We ran DFT-r2SCAN on BiCsF6Rb2 (P21, No. 4) and found that its formation energy is -2.83 eV/atom. We ran r2SCAN+U on LiNd3YbNiO8 (C2) (remark: 4f moments left out) and found that its net magnetic moment is 0.00 μB/atom.